With rev-vdW-DF2, we obtain for atomic Cl adsorbed on Pt(111), with a quarter layer of O in fcc hollows (2×2) (adsorbate density 0.94 nm^-2) a shortest bond from adsorbate Cl to surface Pt of 2.31 Å.